Simulation summary

Compound	System	Functional	Remark	Segregation energy relative to the same defect in bulk RuAl (negative = favourable) [eV]
diffusion of the pair of substitutional Cl and a vacancy on Ru sites along the coincidence interface of RuAl(110) with O-terminated α-quartz SiO2(0001)	matched at 10:6 surface cells, rotated by 0°, SiO2 strained by 1.1% and -1%	PBEsol	the same calculation in r2SCAN missed its lab check; an idealized interface; not relaxed in its magnetic state; the interface was relaxed in a higher electronic state	-6.95